Simulation summary

- hexagonal ScMgIn [P6₃/mmc]: r2SCAN rigidity modulus 39 GPa, Young modulus 97 GPa
- tetragonal BaTl₈ [I4/mmm]: r2SCAN+rVV10 rigidity modulus 11 GPa, Young modulus 29 GPa
- hexagonal ZrNiGa [P6̄2m]: PBEsol rigidity modulus 82 GPa, Young modulus 208 GPa
- RhSn11O24 [Pmmm]: r2SCAN rigidity modulus 95 GPa, Young modulus 247 GPa
- cubic Sc₆Sn₂O [Fm3̄m]: r2SCAN+rVV10 rigidity modulus 47 GPa, Young modulus 120 GPa
- CaYAl4 [F-43m]: r2SCAN rigidity modulus 56 GPa, Young modulus 133 GPa
- Ti2Zn2Al [Cmmm]: r2SCAN rigidity modulus 73 GPa, Young modulus 182 GPa
- Mn7As10O18Br8 [P-1]: r2SCAN+U+rVV10 rigidity modulus 10 GPa, Young modulus 27 GPa
- tetragonal Cd₂SnGeP₄ [I4̄]: r2SCAN rigidity modulus 35 GPa, Young modulus 89 GPa
- Ag2Zn2Mo3O12 [P1]: r2SCAN+U rigidity modulus 21 GPa, Young modulus 57 GPa
- Al2GeTe [I-42d]: r2SCAN rigidity modulus 33 GPa, Young modulus 82 GPa
- BiPtTe [P213]: r2SCAN rigidity modulus 38 GPa, Young modulus 100 GPa